DFT-PBEsol predicts that CSL Σ3 asymmetric tilt grain boundary (55-4)/(-1-18), common axis [1-10], in fcc aluminum (remark: the same calculation in r2SCAN missed its lab check) has a grain boundary energy of 0.416 J/m².
r2SCAN+rVV10 gives a surface Si atom (bonded to 3 N, and to O of the adsorbate; 2.3 Å below the adsorbate-free surface's top heavy atom) beside reacted Mo(CO)6 (turned into C6H2MoNO6 (with NH2 from the slab, on Si)) on amorphous Si3N4 with 4.3 NH2 and 4.3 NH per nm² (coverage 0.86 per nm²) (remark: one small patch, and a learned potential made the glass; the surface is metastable, as it has a lower form; other products may be lower) a shortest bond length Si-N of 1.68 Å, a longest bond length Si-N of 1.70 Å and a bond length Si-O (to the adsorbate) of 1.67 Å.